First-principles data

| Formula | Space group | Theory | Result |
|---|---|---|---|
| orthorhombic Nb6AuIn | Pmna, orthorhombic | r²SCAN | density 9.91 g/cc; energy relative to the most stable decomposition products 21 meV atom⁻¹; cohesive energy E_c 5.65 eV/atom; density of states at the Fermi energy 1.27 per eV per atom |
| rhombohedral Sc2WB6 | R-3m, rhombohedral | r²SCAN | density 6.75 g/cc; energy relative to the most stable decomposition products -104 meV atom⁻¹; cohesive energy E_c 6.75 eV/atom; density of states at the Fermi energy 0.08 per eV per atom |
| tetragonal CuAu2NbTe4 | P-42m, tetragonal | r²SCAN | density 7.51 g/cc; energy relative to the most stable decomposition products -7 meV atom⁻¹; cohesive energy E_c 3.61 eV/atom |
| tetragonal AgZn2AlSe4 | I-42m, tetragonal | r²SCAN | density 5.10 g/cc; energy relative to the most stable decomposition products 10 meV atom⁻¹; cohesive energy E_c 3.22 eV/atom |
| orthorhombic Al4CO4 | Cmc2_1, orthorhombic | r²SCAN | density 2.74 g/cc; energy relative to the most stable decomposition products -2 meV atom⁻¹; cohesive energy E_c 6.21 eV/atom |
| Ba5Nb3O11 | P4/mmm | r²SCAN | density 6.43 g/cc; energy relative to the most stable decomposition products 8 meV atom⁻¹; cohesive energy E_c 6.24 eV/atom; density of states at the Fermi energy 0.25 per eV per atom |
| rhombohedral Ca2Al3C4 | R-3m, rhombohedral | r²SCAN | density 2.87 g/cc; energy relative to the most stable decomposition products 47 meV atom⁻¹; cohesive energy E_c 5.33 eV/atom |
| cubic BaScO3 | Pm-3m, cubic | r²SCAN | density 5.25 g/cc; energy relative to the most stable decomposition products 101 meV atom⁻¹; cohesive energy E_c 5.96 eV/atom; density of states at the Fermi energy 0.69 per eV per atom |
| triclinic LiLa3Y3Al3Se14 | P1, triclinic | r2SCAN+rVV10 | density 5.22 g/cc; energy relative to the most stable decomposition products 90 meV atom⁻¹; cohesive energy E_c 4.95 eV/atom |
| monoclinic CdZn2S3 | Cc, monoclinic | r²SCAN | density 4.40 g/cc; energy relative to the most stable decomposition products 10 meV atom⁻¹; cohesive energy E_c 3.06 eV/atom |
| rhombohedral Ba3La4O9 | R3, rhombohedral | r²SCAN | density 5.83 g/cc; energy relative to the most stable decomposition products 55 meV atom⁻¹; cohesive energy E_c 6.26 eV/atom |
| In14O15 | Cm | r2SCANh | density 5.94 g/cc; energy relative to the most stable decomposition products 50 meV atom⁻¹ |